First-principles data

compound  symmetry  case  measured  method  remark  result
WN  P-6m2  on the lattice of NbN  -  PET-OMat-S (machine-learned potential)  -  lowest optical phonon at the zone centre (negative if imaginary) 247.5 cm⁻¹
Al2GaInN4  P3m1  -2% biaxial strain in the (0001) plane  -  GGA-PBE  -  electron effective mass 0.20 electron masses
Ta6SnGe  Pm-3  +1.5% biaxial strain in the (001) plane  -  GGA-PBE  -  density of states within about 0.2 eV of the Fermi level 1.084 states/eV per atom; energy relative to the unstrained cell 7.312 meV/atom; mean in-plane stress, positive in tension 4.708 GPa
PbCdZnO3  P4mm  -  -  r2SCAN+rVV10  -  volume 16 Å³ per atom
Cu4SbAs  P4mm  -  -  GGA-PBE  doubtful: it includes the strain energy of another functional's geometry  formation energy 0.0 eV per atom
VTiW2O8  Immm  -1.2% biaxial strain in the (001) plane  -  GGA-PBE  not the ground state  volume 11 Å³ per atom
InN  -  -  bulk modulus 140 GPa (wurtzite, 300 K, adiabatic, derived from measured elastic constants)  GGA-PBEsol  -  bulk modulus 136 GPa
Ga2ScN3  Imm2  -  -  MACE-MPA-0+D3(BJ) (machine-learned potential)  without LO-TO splitting  highest zone-center phonon 613 cm⁻¹
NbZrCN  P4mm  +1.5% uniaxial strain along [001]  -  GGA-PBE  -  mean transverse strain -0.237 %
orthorhombic CuSrO2  -  -  -  PBE+D3(BJ)  -  density of states within about 0.2 eV of the Fermi level 0.178 states/eV per atom
CuAg7O4  R-3m  -  -  r²SCAN  doubtful: the gap is so narrow that the bands may be inverted  hole mass (harmonic mean over directions) 0.506 m_e
AlGaIn2O6  P-6m2  +2% uniaxial strain along [0001]  -  GGA-PBE  -  energy relative to the unstrained cell 2.696 meV/atom; uniaxial stress, positive in tension 4.010 GPa
CaF2-type NiSi2  -  at 12 GPa  -  GGA-PBE  -  calculated band gap 0.0 eV
RhNb  Pmma  +4.5% shear strain between [010] and [100]  -  r²SCAN  -  mean distance to the nearest neighbour 2.689 Å; shortest distance from Nb to its first shell of neighbours 2.689 Å; longest distance from Nb to its first shell of neighbours 3.011 Å
SnGe7C4  Cm  -  -  GFN1-xTB (tight binding)  -  density of states within about 0.4 eV of the Fermi level 0.160 states/eV per atom
PtNiGeSi  Pm  +0.75% uniaxial strain along [010]  -  GGA-PBE  -  calculated band gap 0.0 eV
AlGa7P8  P3m1  -  -  r²SCAN  -  volume 21 Å³ per atom
Zr2CeCaO7  Imma  -  -  MACE-MPA-0 (machine-learned potential)  -  formation energy -3.5 eV per atom
Zn3AsBi  Cmme  -  -  GGA-PBE  -  calculated band gap 0.0 eV
InAl2GaO6  Cm  +2% biaxial strain in the (001) plane  -  GGA-PBE  -  volume 11 Å³ per atom
B2 RhY  -  at 2 GPa  -  LDA  doubtful  density of states within about 0.2 eV of the Fermi level 0.513 states/eV per atom; mean Fermi velocity 4.908 10⁵ m/s
alpha-Sn  Fd-3m  -  Debye temperature 210 K (gray, calorimetric, low-temperature limit); Sn (I41/amd): Poisson's ratio 0.33 (293 K, annealed), Vickers hardness 7 kgf/mm², or 0.069 GPa (microhardness), transverse speed of sound 1.7 km/s (isotropic); Sn (phase not stated): longitudinal speed of sound 3.32 km/s (plate (bulk) velocity)  GGA-PBE  -  Poisson's ratio (Hill average) 0.247; Vickers hardness (empirical estimate) 3.144 GPa; longitudinal speed of sound in a polycrystal 3.421 km/s; transverse speed of sound in a polycrystal 1.983 km/s; elastic Debye temperature 196.2 K
BaAl2TiO6  R32  -  -  vdW-DF  doubtful: it includes the strain energy of another functional's geometry  formation energy -2.9 eV per atom
rhombohedral NiLiO2  -  -1.6% biaxial strain in the (0001) plane  -  GGA-PBEsol  -  density of states within about 0.2 eV of the Fermi level 0.590 states/eV per atom; mean Fermi velocity 1.723 10⁵ m/s; spin polarisation near the Fermi level 99.91 %; largest spin moment on one atom 0.735 μB; energy relative to the unstrained cell 4.901 meV/atom; mean in-plane stress, positive in tension -5.702 GPa